A15 V3Si (space group Pm-3n) (+0.8% uniaxial strain along [111]) was studied in MACE-MPA-0 (machine-learned potential), where its lowest optical phonon at the zone centre (negative if imaginary) equals 120.7 cm⁻¹.

Within r2SCAN meta-GGA, ZnBa₂H₆ (space group #164) is found to have a calculated band gap of 1.96 eV.

cesium azide (space group #166) was studied in DFT (PBEsol), where its mean electron effective mass equals 0.83 m_e.

HfZrO4 (space group P-4m2) (at 10 GPa) was studied in PET-MAD-S 1.6 (machine-learned potential), where its volume equals 10.7 Å³/atom.

ZrSn2S2Se4 (space group P3m1) (+2.4% uniaxial strain along [0001], other dimensions held) was studied in HSEsol, where its calculated smallest direct gap equals 1.572 eV.

Within DFT (PBEsol), Mg2Zn3Se2Te3 (space group R3m) (remark: doubtful) is found to have a mean electronic relative permittivity of 7.141, a mean lattice thermal conductivity at 300 K of 5.625 W/(m K), a lattice thermal conductivity across the c axis at 300 K of 6.546 W/(m K), a lattice thermal conductivity along the c axis at 300 K of 3.783 W/(m K), a mean lattice thermal conductivity at 300 K with a single isotope of each element of 5.799 W/(m K) and a long-wavelength refractive index (mean over directions) of 2.672.

Within rSCAN, ZrHf₃C₄ (space group #187) is found to have a calculated band gap of 0.00 eV.

Within PET-OMAD-S (machine-learned potential), Zn₂K₂STe₂ (space group #12) is found to have a bulk modulus of 26 GPa.